Simulation summary

HSE06@PBE predicts that rhombohedral Al$_2$InGaO$_6$ (No. 146) has a computed smallest direct gap of 5.084 eV.

MACE-MPA-0 (machine-learned potential) gives tetragonal Sr$_2$PbSnO$_6$ (No. 123) (at 4 GPa) a volume of 14 Å³ per atom.

PBE+D3(BJ) gives orthorhombic SiGeN$_2$F$_2$ (No. 65) (at 4.5 GPa) a volume of 10 Å³ per atom.

GFN1-xTB (tight binding) predicts that trigonal WMo$_3$S$_4$Se$_4$ (No. 156) (under biaxial strain of +2.4% in the (0001) plane) (remark: doubtful: it relaxed to a cell whose proportions differ from the given one's by over 8%) has a computed smallest direct gap of 0.871 eV.

PBE+D3(BJ) gives ReSSe (P-3m1) a volume of 18 Å³ per atom.

PET-OMAD-S+D3(BJ) (machine-learned potential) predicts that tetragonal HfZr$_2$GeO$_8$ (No. 115) (at 12 GPa) has a volume of 10 Å³ per atom.

DFT (PBE) predicts that hexagonal InI (No. 194) has an energy of formation of -0.5 eV per atom. Measurements on InI (Cmcm) find a formation enthalpy of -116.3 kJ/mol (298 K).

r2SCAN meta-GGA predicts that tetragonal Cr$_2$As (No. 129) (remark: doubtful) has a computed band gap of 0.0 eV.

DFT (PBE) gives LaInSc2O6 (R32) a hole mass (harmonic mean over directions) of 0.815 m_e.

r2SCAN meta-GGA gives rhombohedral SiSn (No. 166) a lattice constant a of 4.210 Å, a lattice constant c of 21.20 Å, a density of 4.496 g/cm³, a mean distance to the nearest neighbour of 2.555 Å and a shortest distance from Sn to another atom of 2.592 Å.

DFT (PBEsol) predicts that rhombohedral GeSi$_7$ (No. 160) (uniaxial strain ε = -1.5% along [0001]) has a lattice constant a of 3.874 Å, a lattice constant c of 37.24 Å, a density of 2.772 g/cm³, a mean distance to the nearest neighbour of 2.341 Å, a shortest distance from Si to its first shell of neighbours of 2.328 Å and a longest distance from Si to its first shell of neighbours of 2.379 Å.

PBE+D3(BJ) gives tetragonal AlPS$_4$ (No. 112) (under biaxial strain of +2.4% in the (001) plane) a lowest optical phonon at the zone centre (negative if imaginary) of 71.78 cm⁻¹, a mean electronic relative permittivity of 4.714, a long-wavelength refractive index (mean over directions) of 2.171 and a birefringence (extraordinary less ordinary index) of -0.030.

rigid-ion Morse (force field) gives orthorhombic SnGeSi$_2$O$_8$ (No. 44) (remark: without LO-TO splitting) a top optical phonon of 1025 cm⁻¹.

DFT (PBE) gives cubic SnSiO$_4$ (No. 216) a shear modulus (Hill average) of 24.15 GPa, a Young's modulus (Hill average) of 66.94 GPa, an elastic constant C11 of 113.9 GPa, an elastic constant C12 of 90.06 GPa and an elastic constant C44 of 38.61 GPa.

PET-OMat-S (machine-learned potential) predicts that rhombohedral Pb$_2$CGe (No. 160) has a volume of 26 Å³ per atom.

DFT (PBE) predicts that Sc5Ga2N7 (R-3m) (+1% biaxial strain in the (0001) plane) has a hole mass (harmonic mean over directions) of 0.631 m_e, an energy relative to the unstrained cell of 3.036 meV/atom and a mean in-plane stress, positive in tension of 4.562 GPa.